{"compound": "atomic N adsorbed on hydroxylated wurtzite ZnO(10-10), with 3.0 terminal OH, 3.0 bridging OH and 3.0 H2O per nm²", "system": "areal density of adsorbates: 0.75 nm⁻²", "method": "r2SCAN+rVV10", "remark": "at best metastable, as a reacted form is lower in r2SCAN+rVV10; a bond of the surface opens", "deformation energy of the substrate [eV]": 1.83, "interaction energy of adsorbate and substrate frozen in their adsorbed geometries [eV]": -2.79, "change in nonlocal dispersion energy on adsorption [eV]": -0.10, "change in zero-point energy upon adsorption [eV]": 0.09, "highest adsorbate harmonic frequency [1/cm]": 957}